First-principles data

* gaseous SbH2(SMe), name: dihydrido(methanethiolato)antimony: binary-encounter-Bethe (BEB) theory on Hartree-Fock orbitals with an ωB97M-V threshold (remark: not checked against measurements) total electron-impact ionization cross section at 70 eV 12.2 Å², total electron-impact ionization cross section at 100 eV 11.3 Å², total electron-impact ionization cross section at 200 eV 8.38 Å², total electron-impact ionization cross section at 500 eV 4.66 Å², total electron-impact ionization cross section at 1000 eV 2.76 Å²
* an O vacancy near the interface of amorphous SiO2 on amorphous InGaZnO4, 3.3 Å into the amorphous InGaZnO4 from interface 1, total charge +1, reaction: H in the O vacancy → the vacancy + H on a nearby anion: HSE06 (remark: one path at one site in one model; the reactants have a lower arrangement; not checked against measurements) forward barrier 1.25 eV, reaction energy (final less initial state) -0.25 eV